Simulation summary

At the ωB97M-V/SMD//B3LYP-D4 level, the aqueous oxidation of the Si-Si bond of SiH2(OH)-SiH2CH3 (a cluster model of carbon-doped silicon) by peracetic acid (3 additional explicit water molecules, 1 M etchant, stepwise oxidation) (remark: this method missed its lab check) shows a G_rel of the reactant complex (RC) at 25 °C, with the infinitely separated reactants set to zero of 18.3 kJ/mol, a ΔG for forming the first intermediate, an adduct, from the separate reactants at 25 °C of 73.5 kJ/mol, a relative Gibbs energy of the adduct INT2 (25 °C, separated reactants as zero) of 32.7 kJ/mol, a Gibbs energy of the third transition state relative to the separated reactants (2 Si-O bonds form, Si-Si breaks and O-O breaks, 25 °C) of 74.2 kJ/mol and a free energy of the product complex with respect to the isolated reactants at 25 °C of -536.2 kJ/mol.
According to HSE06 (partly with r²SCAN force constants) + T-matrix and Boltzmann transport, C_{Al} in w-aluminum nitride (charge 0, spin moment 1 μB, C off-site after relaxation, direction-averaged) (remark: the same calculation in r2SCAN missed its lab check; leaves out scattering by the defect's spin or reorientation) has a κ_lat(300 K) at a defect concentration of 1×10¹⁷ cm⁻³ of 340 W/(m·K), a kL (300 K, defect conc. 1e18 cm⁻³) of 336 W/(m·K), a κph (T = 300 K, n_def = 1 × 10¹⁹ cm⁻³) of 308 W/(m·K), a κph (T = 300 K, N_def = 1 × 10²⁰ cm⁻³) of 195 W/(m·K) and a κ_lat(300 K) at a defect concentration of 1×10²¹ cm⁻³ of 76.4 W/(m·K).
According to transition-state theory on HSE06-D3(BJ)//r²SCAN+rVV10, the reaction [CH3S]* + Mo(CO)6 → [CH3S]Mo(CO)5* + CO at a full inhibitor layer of methanethiol (bound by MeSH + OH* → CH3S* + H2O; 4.5 per nm²) on amorphous Al2O3 with 7.2 OH per nm² (1.11 nm² cell, gas at 10 Pa) (remark: not checked against measurements; one patch of a glass that a learned potential made; the slab has a lower form; with estimated vibrations) has an Arrhenius Ea of the reaction from the adsorbed state at 250 °C of 1.28 eV, a common logarithm of the forward reaction rate coefficient (per second, from the adsorbed state) at 250 °C of 0.6, a log10 of the reverse rate constant in s⁻¹ at 250 °C of 8.9 and a lg of the reactive collision probability at the surface at 250 °C of -9.3.
At the transition-state theory on rev-vdW-DF2//r²SCAN+rVV10 level, the reaction O-H* + MoCp2H2 → O-MoH(C5H5)2* + H2 (MoCp2H2 = bis(cyclopentadienyl)dihydridomolybdenum) at a full inhibitor layer of bis(dimethylamino)dimethylsilane (bound by SiMe2(NMe2)2 + H* → SiC4H12N* + C2H7N; 2.1 per nm²), less one molecule per cell, on amorphous SiO2 with 4.1 OH per nm² (1.45 nm² cell, gas at 10 Pa) (remark: not checked against measurements; one patch of a glass that a learned potential made; the reference layer relaxed to a lower form; the slab has a lower form; with estimated vibrations) shows an Arrhenius activation energy for product desorption into the gas phase at 250 °C of 0.00 eV and a log10 of the desorption rate constant of the gaseous product in s⁻¹ at 250 °C of 12.3.
According to r²SCAN+rVV10, a gain peak (mostly the scissor of BH2 bonded to Si) in the infrared difference spectrum (after less before, reacting groups only, field normal to the surface, 20 cm-1 line width) of the step BH3(g) → BH2* + H* (at two bonded surface atoms (bare Si and bare Si)) on Si(110) covered with hydrogen except at the reacting site (cell area 1.3 nm²) (remark: not checked against measurements; this method's intensities are noisy on Si and Ge, and weak ones by twofold or more; the product may have lower forms) has an IR intensity increase ΔI per cell, as one line of the same peak height of 11 km/mol.
According to ωB97M-V//ωB97X-D3(BJ), the gas-phase dissociation InMe(dmp)⁻ → InMe⁻ + dmp (dmp: 3-dimethylaminopropyl) (remark: not checked against measurements) has a 0 K dissociation energy of 2.30 eV.
At the r²SCAN-D4//ωB97X-D3(BJ) level, the gas-phase ion-pair formation e⁻ + C7F8 → C6F5⁻ + CF3⁺ + e⁻ (parent molecule: octafluorotoluene) (remark: not checked against measurements) shows a thermochemical threshold Eth(0 K) of 10.42 eV.
According to r²SCAN+rVV10, free-standing α-Ga₂O₃ in the corundum structure (R-3c, (11-20) slab, thickness = 4 cation layers) (indexing cell: 5.0 × 5.0 × 13.4 Å, adsorbates: none) (remark: not checked against measurements; it may have no barrier to the lower form; only metastable) has an avg. O bond length (O CN = 2, higher-E_vac side) of 1.81 Å, an average Bader charge of 2-fold cation-coordinated oxygen at the higher-vacuum-level surface of -1.23 e, an avg. O bond length (O CN = 3, higher-E_vac side) of 1.94 Å, an average Bader charge of 3-fold cation-coordinated oxygen at the higher-vacuum-level surface of -1.25 e, an avg. O bond length (O CN = 4, higher-E_vac side) of 2.06 Å and an average Bader charge of 4-fold cation-coordinated oxygen at the higher-vacuum-level surface of -1.30 e.